DFT results

the study of adsorption in HSE06+D4 (starting from r²SCAN's structures) gives LaSc$_2$Cu$_9$(0001) surface (#166) a HSE06-D4 adsorption energy of COOH of -2.01 eV, a HSE06-D4 adsorption energy of HCOO of -2.90 eV and a ΔE$_{ad}$(COOH) − ΔE$_{ad}$(HCOO) from D4-corrected HSE06 of 0.887 eV.
the study of adsorption in HSE06+D4 (starting from r²SCAN's structures) predicts that the (103) surface of La2Cu4Ge3As (P4mm) (remark: on one of two sides that nearly tie) has a HSE06-D4 adsorption energy of COOH of -1.52 eV and a ΔE$_{ad}$(COOH) − ΔE$_{ad}$(HCOO) from D4-corrected HSE06 of 1.21 eV.